Calculated properties

Task: estimate the r2SCAN+rVV10 result for cobalt cluster (2 atoms) on SiO$_2$ (α-cristobalite, (101) surface, 4.9 Si-H per nm²) (unreacted on the surface) (remark: this method missed its lab check; rests on an intact structure that is metastable against reacting with the surface; the flat form may be barely stable, or a saddle).
Answer: energy of the heaped or upright form less the flat-lying form 0.13 eV